Simulation summary

| compound | case | method | remark | log10(θ) at adsorption-desorption equilibrium for the intact molecule, 250 °C, reactions ignored |
|---|---|---|---|---|
| amorphous SiO2 surface with an OH density of 4.1 nm⁻² | ZrCl4 adsorbed on a full inhibitor layer of (dimethylamino)trimethylsilane (bound by SiMe3(NMe2) + H* → SiC3H9* + C2H7N; 2.8 per nm²), 1.45 nm² cell, gas at 10 Pa | transition-state theory on ωB97M-V//r²SCAN+rVV10 | not checked against measurements; one patch of a glass that a learned potential made; the slab has a lower form; with estimated vibrations | -7.0 |